First-principles data

TaVNbTiO8 (No. 6) was studied in MACE-MPA-0 (machine-learned potential) (remark: doubtful: the cell and its end members may not have kept one structure), where its enthalpy of mixing ΔH_mix from the Pm end members TiNb2TaO8 and TiV2TaO8 equals -55.96 meV atom⁻¹.